Task: estimate the DFT-PBEsol result for perovskite SrTiO3 with 1 Y for Ti and 1 Nb for Ti in 8 formula units (lowest arrangement found, stress-free, space group P1, pseudocubic axes a ≤ b ≤ c) (remark: the same calculation in PBEsol on the r2SCAN+rVV10 structure missed its lab check).
Answer: ion-clamped dielectric constant in the a direction 5.44, b-axis optical permittivity 5.44 and optical dielectric constant along the c axis 5.32